SrZn2In (F-43m), on the lattice of SrMg2In by r²SCAN (remark: without LO-TO splitting) -> highest-frequency Γ mode without LO–TO splitting 125 cm-1